Simulation summary

r2SCAN+rVV10 run on fluorinated α-Al2O3(0001) with 15.3×10¹⁴ F/cm², ligand transfer F* + GeCl4 → Cl* + GeFCl3, which hands Cl to a top Al atom (originally bonded to 3 O and 3 F), 1.37 nm² supercell (remark: a surface atom is also pulled from its site; the product has a lower form) finished: d_Cl-Al (new bond, product) = 2.05 Å